DFT results

compound  symmetry  system  theory  remark  highest zone-center phonon [cm⁻¹]  experiment
BaVO2H  #123  -  DFT-PBEsol  without LO-TO splitting  929  -
Li2Cu  #139  lattice fixed to that of Ag2Cu  HSE12s  without LO-TO splitting  317  -
Te3SeO8  C2  -  DFT-r2SCAN  without LO-TO splitting  816  -
MgPt3O6  #65  -  DFT-PBEsol  without LO-TO splitting  737  -
SrCuO6I  P312  +1.5% uniaxial strain along [1-100], other dimensions held  DFT-PBEsol  without LO-TO splitting  673  -
GdOCl  P4/nmm  -  SevenNet-0 (machine-learned potential)  without LO-TO splitting  563  -
tetragonal HfO2  -  +3.6% shear deformation between [001] and [110]  DFT-PBEsol  without LO-TO splitting  666  unstrained HfO2 (monoclinic, P21/c): highest zone-centre phonon 774 cm⁻¹ (highest Raman-active mode, Raman spectroscopy)
MgCd3S4  #156  uniaxially strained by +1.5% along [0001]  DFT-r2SCAN  without LO-TO splitting  359  -
CaNi2LiZn2  #164  -  DFT-HSE06  without LO-TO splitting  371  -
wurtzite-derived Zn2PN3  -  uniaxially strained by -2% along [100]  DFT-r2SCAN  without LO-TO splitting  1005  -
TaCuAl  #189  -  DFT-PBEsol  without LO-TO splitting  329  -
Ba2Zn2Al  #71  -  DFT (LDA)  without LO-TO splitting  314  -
Be2Zn3S4Se  I-4m2  -  MACE-MPA-0+D3(BJ) (machine-learned potential)  without LO-TO splitting  560  -
1T-HfSe2  -  at a pressure of 3 GPa  r²SCAN+D3(BJ)  without LO-TO splitting  230  -
MgAu2SiSe4  #121  -  PET-OMAD-S (machine-learned potential)  without LO-TO splitting  380  -
ScAgCuSn  #216  -  DFT-r2SCAN  without LO-TO splitting  202  -